Calculated properties

At the DFT-HSE06 level, Mn3Si2Se6 in P-31c shows a theoretical Eg of 2.18 eV. At the DFT-r2SCAN level, Ga2SiS in I-42d shows a lattice thermal conductivity along the a axis at room temperature from the Boltzmann transport equation with r2SCAN of 12.89 W/m-K, a b-axis lattice thermal conductivity at room temperature from the Boltzmann transport equation with r2SCAN of 12.89 W/m-K, a c-axis lattice thermal conductivity at room temperature from the Boltzmann transport equation with r2SCAN of 13.08 W/m-K, a cutoff MFP giving half of the total lattice thermal conductivity at room temperature by the BTE with the r2SCAN meta-GGA of 177.5 nm, an average LTC at room temperature excluding isotope scattering, from r2SCAN Boltzmann transport calculations of 13.14 W/m-K and a relative weight of four-phonon processes in the scattering of heat-conducting phonons at room temperature (r2SCAN Boltzmann transport) of 9.3 %.